Simulation summary

| Formula | Space group | Theory | Result |
|---|---|---|---|
| Ba2AuIn7 | P-4m2 | r2SCAN | electronic density of states N(E_F) with SO coupling 0.35 per eV per atom |
| SrCoTeO5 | C2/c | r2SCAN+U shifted to the HSE06 gap | n (λ = 589 nm, E at 16° to c) 1.90; refractive index n at 38° from [100] (λ = 589 nm) 1.94; RI at 589 nm (along b) 1.96 |
| SrCaCdP2 | Cmc21 | r2SCAN+rVV10 | closest Cd–P contact distance 2.59 Å; closest Ca–P contact distance 2.86 Å; closest Sr–P contact distance 3.04 Å |
| Nb2PtN | Cmcm | r2SCAN | absorption cross section per unit volume of a small sphere in water from 400 to 700 nm 10 μm²/μm³; absorption cross section per unit volume of a small sphere in water from 700 to 1350 nm 3.5 μm²/μm³ |